{"formula": "h-GaTe", "case": "two-dimensional crystal, layer count 3", "xc": "PBE+D3", "electron affinity χ [eV]": 4.18}
{"formula": "Zr2VC3", "sg": "Immm", "xc": "PET-OMat-S (machine-learned potential)", "bulk modulus B [GPa]": 225}